According to r2SCAN+U shifted to the HSE06 gap, mullite-type BiMn<sub>2</sub>O<sub>5</sub> has a calculated E<sub>onset</sub> − E<sub>g</sub> of 0.13 eV, an E<sub>onset</sub> (direct absorption, α = 10/μm) of 2.94 eV, an α<sub>dir</sub>(589 nm) of 0.00 per μm and an ideal solar cell efficiency for a 0.5 μm thick absorber with direct absorption only of 8.7 %. According to r2SCAN shifted to the HSE06 gap, CdIrTeO<sub>6</sub> in #163 has a calculated E<sub>onset</sub> − E<sub>g</sub> of 0.05 eV, an E<sub>onset</sub> (direct absorption, α = 10/μm) of 1.65 eV and an ideal solar cell efficiency for a 0.5 μm thick absorber with direct absorption only of 25.5 %. According to r2SCAN shifted to the HSE06 gap, BaMg<sub>3</sub>GeN<sub>4</sub> in #8 has a calculated E<sub>onset</sub> − E<sub>g</sub> of 0.13 eV, an E<sub>onset</sub> (direct absorption, α = 10/μm) of 3.51 eV, an α<sub>dir</sub>(589 nm) of 0.00 per μm and an ideal solar cell efficiency for a 0.5 μm thick absorber with direct absorption only of 6.7 %. According to r2SCAN shifted to the HSE06 gap, CuPd<sub>2</sub>O<sub>5</sub> in #15 has a calculated E<sub>onset</sub> − E<sub>g</sub> of 0.12 eV, an E<sub>onset</sub> (direct absorption, α = 10/μm) of 2.01 eV, an α<sub>dir</sub>(589 nm) of 13 per μm and an ideal solar cell efficiency for a 0.5 μm thick absorber with direct absorption only of 27.3 %. According to r2SCAN+rVV10 shifted to the HSE06 gap, AgPuH<sub>2</sub>Br<sub>8</sub> in #2 has a calculated E<sub>onset</sub> − E<sub>g</sub> of 0.23 eV, an E<sub>onset</sub> (direct absorption, α = 10/μm) of 1.32 eV, an α<sub>dir</sub>(589 nm) of 6.6 per μm and an ideal solar cell efficiency for a 0.5 μm thick absorber with direct absorption only of 22.7 %. According to r2SCAN+rVV10 shifted to the HSE06 gap, C<sub>20</sub>H<sub>28</sub>NiS<sub>6</sub> in #2 has a calculated E<sub>onset</sub> − E<sub>g</sub> of 0.00 eV, an E<sub>onset</sub> (direct absorption, α = 10/μm) of 0.86 eV, an α<sub>dir</sub>(589 nm) of 0.68 per μm and an ideal solar cell efficiency for a 0.5 μm thick absorber with direct absorption only of 23.3 %. According to r2SCAN+U shifted to the HSE06 gap, NaBiNiO<sub>4</sub> in #74 has a calculated E<sub>onset</sub> − E<sub>g</sub> of 1.20 eV, an E<sub>onset</sub> (direct absorption, α = 10/μm) of 3.36 eV, an α<sub>dir</sub>(589 nm) of 0.063 per μm and an ideal solar cell efficiency for a 0.5 μm thick absorber with direct absorption only of 5.4 %. At the r2SCAN+rVV10 shifted to the HSE06 gap level, RbGe<sub>3</sub>P<sub>3</sub> in #26 shows a calculated E<sub>onset</sub> − E<sub>g</sub> of 0.51 eV, an E<sub>onset</sub> (direct absorption, α = 10/μm) of 2.84 eV, an α<sub>dir</sub>(589 nm) of 0.00 per μm and an ideal solar cell efficiency for a 0.5 μm thick absorber with direct absorption only of 12.6 %. At the r2SCAN shifted to the HSE06 gap level, hexagonal CuSe7SnY3 in P63 shows a calculated E<sub>onset</sub> − E<sub>g</sub> of 0.27 eV, an E<sub>onset</sub> (direct absorption, α = 10/μm) of 2.74 eV, an α<sub>dir</sub>(589 nm) of 0.21 per μm and an ideal solar cell efficiency for a 0.5 μm thick absorber with direct absorption only of 16.5 %. At the r2SCAN+rVV10 shifted to the HSE06 gap level, Rb<sub>2</sub>NpSbTe<sub>4</sub> in #10 shows a calculated E<sub>onset</sub> − E<sub>g</sub> of 0.38 eV, an E<sub>onset</sub> (direct absorption, α = 10/μm) of 2.47 eV, an α<sub>dir</sub>(589 nm) of 1.6 per μm and an ideal solar cell efficiency for a 0.5 μm thick absorber with direct absorption only of 18.8 %. According to r2SCAN shifted to the HSE06 gap, CsAg<sub>3</sub>S<sub>2</sub> in #12 has a calculated E<sub>onset</sub> − E<sub>g</sub> of 0.07 eV, an E<sub>onset</sub> (direct absorption, α = 10/μm) of 2.61 eV, an α<sub>dir</sub>(589 nm) of 6.4 per μm and an ideal solar cell efficiency for a 0.5 μm thick absorber with direct absorption only of 30.5 %. According to r2SCAN+rVV10 shifted to the HSE06 gap, K<sub>3</sub>LiPu<sub>2</sub>Se<sub>6</sub> in #12 has a calculated E<sub>onset</sub> − E<sub>g</sub> of 0.18 eV, an E<sub>onset</sub> (direct absorption, α = 10/μm) of 1.50 eV, an α<sub>dir</sub>(589 nm) of 16 per μm and an ideal solar cell efficiency for a 0.5 μm thick absorber with direct absorption only of 28.2 %. At the r2SCAN+U+rVV10 shifted to the HSE06 gap level, RbCuFe<sub>2</sub>Br<sub>8</sub> in #12 shows a calculated E<sub>onset</sub> − E<sub>g</sub> of 0.04 eV, an E<sub>onset</sub> (direct absorption, α = 10/μm) of 1.96 eV and an ideal solar cell efficiency for a 0.5 μm thick absorber with direct absorption only of 25.4 %. According to r2SCAN+rVV10 shifted to the HSE06 gap, FrScPo<sub>2</sub> in #194 has a calculated E<sub>onset</sub> − E<sub>g</sub> of 0.41 eV, an E<sub>onset</sub> (direct absorption, α = 10/μm) of 1.82 eV, an α<sub>dir</sub>(589 nm) of 19 per μm and an ideal solar cell efficiency for a 0.5 μm thick absorber with direct absorption only of 20.7 %. According to r2SCAN+U+rVV10 shifted to the HSE06 gap, orthorhombic Br5ClRb2W in Fmm2 has a calculated E<sub>onset</sub> − E<sub>g</sub> of 0.70 eV, an E<sub>onset</sub> (direct absorption, α = 10/μm) of 3.40 eV, an α<sub>dir</sub>(589 nm) of 4.5 per μm and an ideal solar cell efficiency for a 0.5 μm thick absorber with direct absorption only of 17.5 %. At the r2SCAN shifted to the HSE06 gap level, TbZn<sub>3</sub>As<sub>3</sub> in #194 (remark: 4f levels left out) shows a calculated E<sub>onset</sub> − E<sub>g</sub> of 1.11 eV, an E<sub>onset</sub> (direct absorption, α = 10/μm) of 2.16 eV, an α<sub>dir</sub>(589 nm) of 8.0 per μm and an ideal solar cell efficiency for a 0.5 μm thick absorber with direct absorption only of 6.9 %. According to r2SCAN+rVV10 shifted to the HSE06 gap, cesium dibromoiodate(I) in #166 has a calculated E<sub>onset</sub> − E<sub>g</sub> of 0.35 eV, an E<sub>onset</sub> (direct absorption, α = 10/μm) of 3.56 eV, an α<sub>dir</sub>(589 nm) of 0.00 per μm and an ideal solar cell efficiency for a 0.5 μm thick absorber with direct absorption only of 1.0 %. According to r2SCAN shifted to the HSE06 gap, HoPS in Pnma (remark: 4f levels left out) has a calculated E<sub>onset</sub> − E<sub>g</sub> of 0.03 eV, an E<sub>onset</sub> (direct absorption, α = 10/μm) of 2.39 eV, an α<sub>dir</sub>(589 nm) of 6.4 per μm and an ideal solar cell efficiency for a 0.5 μm thick absorber with direct absorption only of 19.6 %. At the r2SCAN+rVV10 shifted to the HSE06 gap level, Rb<sub>2</sub>PmSmTe<sub>4</sub> in #10 (remark: 4f levels left out) shows a calculated E<sub>onset</sub> − E<sub>g</sub> of 0.76 eV, an E<sub>onset</sub> (direct absorption, α = 10/μm) of 2.77 eV, an α<sub>dir</sub>(589 nm) of 0.00 per μm and an ideal solar cell efficiency for a 0.5 μm thick absorber with direct absorption only of 6.5 %. At the r2SCAN shifted to the HSE06 gap level, pseudo-hollandite RbCr<sub>5</sub>Se<sub>8</sub> shows a calculated E<sub>onset</sub> − E<sub>g</sub> of 0.32 eV, an E<sub>onset</sub> (direct absorption, α = 10/μm) of 1.40 eV, an α<sub>dir</sub>(589 nm) of 29 per μm and an ideal solar cell efficiency for a 0.5 μm thick absorber with direct absorption only of 21.7 %. According to r2SCAN+rVV10 shifted to the HSE06 gap, Cs<sub>2</sub>KTaTe<sub>4</sub> in #121 has a calculated E<sub>onset</sub> − E<sub>g</sub> of 0.02 eV, an E<sub>onset</sub> (direct absorption, α = 10/μm) of 2.54 eV, an α<sub>dir</sub>(589 nm) of 1.3 per μm and an ideal solar cell efficiency for a 0.5 μm thick absorber with direct absorption only of 20.4 %. At the r2SCAN+U shifted to the HSE06 gap level, Ba2ScMoO6 in I4/mmm shows a calculated E<sub>onset</sub> − E<sub>g</sub> of 1.61 eV, an E<sub>onset</sub> (direct absorption, α = 10/μm) of 3.09 eV, an α<sub>dir</sub>(589 nm) of 0.071 per μm and an ideal solar cell efficiency for a 0.5 μm thick absorber with direct absorption only of 4.9 %. According to r2SCAN shifted to the HSE06 gap, YTaCo<sub>2</sub>Sb<sub>2</sub> in #31 has a calculated E<sub>onset</sub> − E<sub>g</sub> of 0.15 eV, an E<sub>onset</sub> (direct absorption, α = 10/μm) of 1.96 eV, an α<sub>dir</sub>(589 nm) of 22 per μm and an ideal solar cell efficiency for a 0.5 μm thick absorber with direct absorption only of 28.3 %. At the r2SCAN+rVV10 shifted to the HSE06 gap level, zirconium trisulphide in #63 shows a calculated E<sub>onset</sub> − E<sub>g</sub> of 0.57 eV, an E<sub>onset</sub> (direct absorption, α = 10/μm) of 2.66 eV, an α<sub>dir</sub>(589 nm) of 0.36 per μm and an ideal solar cell efficiency for a 0.5 μm thick absorber with direct absorption only of 14.5 %. At the r2SCAN+rVV10 shifted to the HSE06 gap level, Rb<sub>2</sub>Au<sub>2</sub>ZrTe<sub>4</sub> in #21 shows a calculated E<sub>onset</sub> − E<sub>g</sub> of 0.24 eV, an E<sub>onset</sub> (direct absorption, α = 10/μm) of 2.34 eV, an α<sub>dir</sub>(589 nm) of 2.8 per μm and an ideal solar cell efficiency for a 0.5 μm thick absorber with direct absorption only of 19.2 %. At the r2SCAN+rVV10 shifted to the HSE06 gap level, Gd<sub>2</sub>Sc<sub>2</sub>BI<sub>5</sub> in #12 shows a calculated E<sub>onset</sub> − E<sub>g</sub> of 0.17 eV, an E<sub>onset</sub> (direct absorption, α = 10/μm) of 0.64 eV, an α<sub>dir</sub>(589 nm) of 19 per μm and an ideal solar cell efficiency for a 0.5 μm thick absorber with direct absorption only of 4.6 %. According to r2SCAN+rVV10 shifted to the HSE06 gap, SeF in #1 has a calculated E<sub>onset</sub> − E<sub>g</sub> of 0.34 eV, an E<sub>onset</sub> (direct absorption, α = 10/μm) of 3.12 eV, an α<sub>dir</sub>(589 nm) of 0.00 per μm and an ideal solar cell efficiency for a 0.5 μm thick absorber with direct absorption only of 16.0 %. At the r2SCAN+rVV10 shifted to the HSE06 gap level, K<sub>2</sub>CaCeSe<sub>4</sub> in #10 shows a calculated E<sub>onset</sub> − E<sub>g</sub> of 0.38 eV, an E<sub>onset</sub> (direct absorption, α = 10/μm) of 2.61 eV, an α<sub>dir</sub>(589 nm) of 0.22 per μm and an ideal solar cell efficiency for a 0.5 μm thick absorber with direct absorption only of 15.7 %. At the r2SCAN+rVV10 shifted to the HSE06 gap level, BiCO<sub>3</sub> in #166 shows a calculated E<sub>onset</sub> − E<sub>g</sub> of 0.21 eV, an E<sub>onset</sub> (direct absorption, α = 10/μm) of 3.05 eV, an α<sub>dir</sub>(589 nm) of 0.00 per μm and an ideal solar cell efficiency for a 0.5 μm thick absorber with direct absorption only of 8.8 %. According to r2SCAN+rVV10 shifted to the HSE06 gap, C14H13N3O3 in Cc has a calculated E<sub>onset</sub> − E<sub>g</sub> of 0.03 eV, an E<sub>onset</sub> (direct absorption, α = 10/μm) of 2.69 eV, an α<sub>dir</sub>(589 nm) of 0.00 per μm and an ideal solar cell efficiency for a 0.5 μm thick absorber with direct absorption only of 7.7 %. At the r2SCAN+U shifted to the HSE06 gap level, AlCrTaO<sub>6</sub> in #102 shows a calculated E<sub>onset</sub> − E<sub>g</sub> of 0.02 eV, an E<sub>onset</sub> (direct absorption, α = 10/μm) of 2.17 eV, an α<sub>dir</sub>(589 nm) of 7.4 per μm and an ideal solar cell efficiency for a 0.5 μm thick absorber with direct absorption only of 28.1 %. At the r2SCAN+rVV10 shifted to the HSE06 gap level, V(SO<sub>4</sub>)<sub>2</sub>Cl in #12 shows a calculated E<sub>onset</sub> − E<sub>g</sub> of 0.52 eV, an E<sub>onset</sub> (direct absorption, α = 10/μm) of 2.84 eV, an α<sub>dir</sub>(589 nm) of 4.2 per μm and an ideal solar cell efficiency for a 0.5 μm thick absorber with direct absorption only of 14.7 %.